| crystal | symmetry | functional | phonon contribution to the basal-plane electrical resistivity at 300 K [μΩ-cm] | phonon-limited resistivity along the c axis at 300 K [μΩ-cm] | electron-phonon mass enhancement parameter λ | electron mean free path at 300 K [nm] |
|---|---|---|---|---|---|---|
| trigonal Ta$_2$W$_3$C$_2$N$_3$ | #156 | DFT (r2SCAN) | 30.94 | 45.58 | 0.404 | 8.997 |